La2Mg3Cu2 in C2/m by r2SCAN → average QTAIM charge of La 1.07 e, average QTAIM charge of Mg 0.61 e, average QTAIM charge of Cu -1.98 e
YbPdF6 in R-3 by r2SCAN → conduction-band effective mass 10.00 m₀
Na(O2)2 in P4/mbm by r2SCAN → energy separation to the next valence band of the same spin 0.00 eV
Fe2NiRh in Cmmm by r2SCAN → principal EFG component Vzz at the Rh site -3.25 ×10²¹ V/m², EFG asymmetry (Rh) 0.31
KDy(C2O4)(SO4)·H2O in P2_1/c by r2SCAN+rVV10 → rigidity modulus 26.8 GPa, elastic modulus (E) 69.6 GPa, Poisson's ratio (μ) 0.30, density 3.68 g cm⁻³, B 56.0 GPa, Ranganathan–Ostoja-Starzewski anisotropy index 0.87
Ca4Pd4Si3 in C2/c by r2SCAN → C11 134 GPa, C12 48.4 GPa, C13 66.4 GPa, C22 110 GPa, C23 58.2 GPa, C33 123 GPa
BaMg2Tl2 in I4/mmm by r2SCAN → Mg–Tl nearest-neighbor distance 2.95 Å, Ba–Tl nearest-neighbor distance 3.77 Å
Sr2YWO6 in C2/m by r2SCAN+U → conduction-band effective mass 1.00 m₀
RhAuSb4 in P2_1/c by r2SCAN → 450 nm reflectance 58 %, 550 nm reflectance 61 %, 633 nm reflectance 62 %, 650 nm reflectance 62 %
Li4RhGeO6 in C2 by r2SCAN → Ge–O nearest-neighbor distance 1.89 Å, Rh–O nearest-neighbor distance 1.95 Å, Li–O nearest-neighbor distance 2.04 Å
NbMoSe5 in P2_1/m by r2SCAN+rVV10 → (ρλ)_max (worst transport axis) 835 ×10⁻¹⁶ Ω m²
C12H14N2S6 in P-1 by r2SCAN+rVV10 → electron effective mass mn* (density of states) 7.2 m₀, electron effective density of states (Nc) at 300 K 4.8e+20 cm^-3, spacing of the two lowest CBs 1.55 eV, effective mass of holes 3.8 m₀, mdh* 5.1 m₀, 300 K effective density of valence-band states NV 2.9e+20 cm^-3
La4GeS3 in I4/mmm by r2SCAN+rVV10 → perceptual lightness L* 59, CIE a* 4, color parameter b* 1, C* value in CIELAB color space 4
La2Ir4AlSi3 in P-4m2 by r2SCAN → number of electrons in occupied 3p states per Al atom 2.0, Al 3p-band center vs. EF (occupied states) -4.11 eV, number of electrons in occupied 3p states per Si atom 2.8, Si 3p-band center vs. EF (occupied states) -4.11 eV
ScTaIr2Sb2 in Pmn2_1 by r2SCAN → conduction-band effective mass 0.65 m₀
ScZrZn6 in Amm2 by r2SCAN → nearest-neighbour spacing d(Zn–Zn) 2.69 Å, Sc–Zn nearest-neighbor distance 2.80 Å, Zr–Zn nearest-neighbor distance 2.81 Å